With harmonic transition-state theory on rev-vdW-DF2, we obtain for the reaction Rh(EtCp)(chd)* → Rh(cyclo[C(CHCH3)CHCHCHCH])(chd)* + H* on Rh(111) (chd: 1,3-cyclohexadiene) (remark: this method missed its lab check on barriers; an adsorbate's ring lies on the surface, and has nearly left its metal) a base-10 logarithm of the per-site reverse rate constant in s⁻¹ at 300 °C and unit coverages of -7.4.
With GGA-PBEsol, we obtain for F at the coincidence interface of Ir(111) with N-terminated wurtzite AlN(000-1) (one solute atom per 0.77 nm², matched at 4:3 surface cells, rotated by 30°, AlN strained by 1% and 1%) (remark: the same calculation in r2SCAN missed its lab check; an idealized interface, with no sites tried inside the AlN; a lower, rearranged form isn't counted; a lower, rearranged form on a fracture surface isn't counted; the fracture surfaces are metastable) a Rice-Wang change in work of separation per solute atom, solute on the Ir fracture surface (negative if embrittling) of -1.66 eV.
With optB88-vdW//rev-vdW-DF2, we obtain for SiH(CH₃)₃ on the (110) surface of molybdenum precovered with 5.3 bromine atoms per nm² (periodic surface cell of 1.12 square nanometres) (remark: the same calculation in rev-vdW-DF2 missed its lab check on clean surfaces; the layer rearranges into a higher form than its reference, and a lower one may exist; an adsorbed state may be short-lived; it may split as it lands; it binds differently on the clean surface) an E_ads − E_ads(clean surface), positive if weaker of -0.08 eV.
Calculations on the Ir(CH₂CHCH) adsorbate on Ir(100) with rev-vdW-DF2 (remark: this method missed its lab check) yield a formation energy with Ir(s), CH₄(g) and H₂(g) as reference states of 2.46 eV.